[PET-OMAD-S (machine-learned potential)] Sr3CaAg8 (C2): transverse speed of sound in a polycrystal = 1.769 km/s, elastic Debye temperature = 204.5 K
[MACE-MPA-0 (machine-learned potential)] Al10Co3NiTi2 (Amm2): transverse speed of sound in a polycrystal = 4.327 km/s, elastic Debye temperature = 595.1 K
[PET-OMAD-S (machine-learned potential)] Ca4GeSe2Te3 (P1): transverse speed of sound in a polycrystal = 2.411 km/s, elastic Debye temperature = 260.9 K
[DFT (PBEsol)] C4Cr2NbTa (R-3m): transverse speed of sound in a polycrystal = 4.486 km/s, elastic Debye temperature = 693.3 K
[MACE-MPA-0 (machine-learned potential)] GeMn4Sc4Si3 (Pm): transverse speed of sound in a polycrystal = 3.336 km/s, elastic Debye temperature = 437.3 K
[PET-MAD-S 1.6 (machine-learned potential)] HfP5Ti3 (Cm): transverse speed of sound in a polycrystal = 3.986 km/s, elastic Debye temperature = 506.1 K
[MACE-MPA-0 (machine-learned potential)] Co12Mn2MoV (Imm2): transverse speed of sound in a polycrystal = 3.249 km/s, elastic Debye temperature = 480.2 K
[DFT (PBEsol)] Al2GaInS2SeTe (Pm): transverse speed of sound in a polycrystal = 1.607 km/s, elastic Debye temperature = 179.2 K
[DFT (r2SCAN)] Y6AsPSb4 (Cmmm): transverse speed of sound in a polycrystal = 2.833 km/s, elastic Debye temperature = 308.2 K
[Stillinger-Weber (force field)] Cd2Hg4Se7Te5Zn6 (C2): transverse speed of sound in a polycrystal = 1.921 km/s, elastic Debye temperature = 212.0 K
[PET-OMat-S (machine-learned potential)] AlNi3Pd3Ta (Fmm2): transverse speed of sound in a polycrystal = 2.730 km/s, elastic Debye temperature = 381.1 K
[PET-OMat-S+D3(BJ) (machine-learned potential)] Ag2Al2TeSe3 (Fmm2): transverse speed of sound in a polycrystal = 1.736 km/s, elastic Debye temperature = 197.8 K
[PET-OMAD-S (machine-learned potential)] HfTi3Ta4Si4 (Amm2): transverse speed of sound in a polycrystal = 2.199 km/s, elastic Debye temperature = 289.2 K
[DFT (r2SCAN)] Fe2Ta2TiV (C2/m): transverse speed of sound in a polycrystal = 2.843 km/s, elastic Debye temperature = 392.3 K
[SevenNet-0 (machine-learned potential)] Ba2CaOP2Sr (Immm): transverse speed of sound in a polycrystal = 2.270 km/s, elastic Debye temperature = 250.7 K
[PET-OMat-S (machine-learned potential)] Au4Cd4Ti3Zr5 (Pm): transverse speed of sound in a polycrystal = 2.011 km/s, elastic Debye temperature = 247.0 K